DFT results

B2GP-PLYP-D3(BJ)//ωB97X-D3(BJ) run on gaseous CuCl(CNMe), name: chloro(methyl isocyanide)copper (remark: not checked against measurements) finished: EA_ad = 0.38 eV, vertical detachment energy (VDE) of the anion = 1.15 eV
optB86b-vdW on r²SCAN geometries run on ZrC (Fm-3m), dissolved Cu, rich limits set by the pure elements or spontaneous vacancies, ignoring other compounds (remark: not checked against measurements) finished: Zr-rich equilibrium activation enthalpy of interstitial diffusion, with its most stable site as the zero of energy = 4.56 eV, C-rich equilibrium activation enthalpy of interstitial diffusion, with its most stable site as the zero of energy = 3.37 eV
transition-state theory on rev-vdW-DF2//r²SCAN+rVV10 run on methylated a-SiO2 slab modeling SiOCH, bearing 2.8 Si-CH3 groups and 1.4 OH groups per nm², reaction O-H* + Ru(tmm)(CO)3 → O-Ru(CO)3(tmm·H)* (Ru(tmm)(CO)3 = tricarbonyl(trimethylenemethane)ruthenium) at a full inhibitor layer of benzoic acid (bound by PhCOOH + OH* → C7H5O2* + H2O; 0.7 per nm²), 1.45 nm² cell, gas at 10 Pa (remark: not checked against measurements; one patch of a glass that a learned potential made; the product can fall back, so it assumes a further step that takes 1 s; the slab may have a lower form; with estimated vibrations) finished: log10 of the net rate per site in s⁻¹ at 150 °C, ignoring competing reactions = -21.1, log10 of the net rate per site in s⁻¹ at 250 °C, ignoring competing reactions = -19.8, log10 of the net rate per site in s⁻¹ at 350 °C, ignoring competing reactions = -18.8
r²SCAN+rVV10 on rescaled rev-vdW-DF2 geometries run on F in place of one Si atom 0.6 Å below the Si-terminated hexagonal MoSi2(10-11) surface, F relaxes off the site (remark: the same calculation in rev-vdW-DF2 missed its lab check on pure metals; metastable, as a structure with a displaced host atom lies over 1 eV lower) finished: substitution energy ΔE_sub (F source: HF gas minus 0.5 H2, Si sink: solid Si) = 0.22 eV, segregation energy relative to the equivalent site 4.5 Å below the surface (negative if this site is favored) = -3.03 eV
r²SCAN+rVV10 run on H-passivated Si0.5Ge0.5(100)-2×1 surface with one H atom per dimer atom, band of the Si-H stretch of SiH bonded to three Ge (one mode per cell) at the reacting site after the step Si-H* + Hf(NMe2)4 → Si-Hf(NMe2)3* + HNMe2, 1.2 nm² cell (remark: one random arrangement of the alloy; the product may have lower forms) finished: ⟨d⟩ of the stretching bonds = 1.497 Å, Cartesian IFC between the bonded atoms in the bond direction = 15.8 eV/Å²
r²SCAN+rVV10//rev-vdW-DF2 run on reaction Ir(C2H4)2(Cp)* → Ir(cyclo[CCHCHCHCH])(C2H4)2* + H* on Al/Ir-terminated IrAl(110) (remark: this method puts whole depositions too far uphill) finished: ΔE_rxn (species adsorbed separately) = -2.34 eV
r²SCAN+rVV10 run on substrate-free Hf0.5Zr0.5O2 film 6 cation layers thick, cut parallel to the (110) plane of the tetragonal P42/nmc crystal, indexed on a 3.6 × 3.6 × 5.2 Å cell, Hf and Zr in alternate planes, with 3 H2O taken up on each face per 26 Å² cell (remark: not checked against measurements; some molecules are loosely bound and turn easily; sensitive to the arrangement of H) finished: abs(E_vac(top face) − E_vac(bottom face)) = 0.32 eV, IE shift vs. bare film (from bulk E_v, avg. of both faces) = -1.96 eV
PBE0-D3(BJ)//ωB97X-D3(BJ) run on gaseous PdS⁺, quartet, cation of: palladium monosulfide (remark: the doublet is spin-contaminated, so the true gap may differ much) finished: electronic energy difference E(doublet) − E(quartet) = 0.25 eV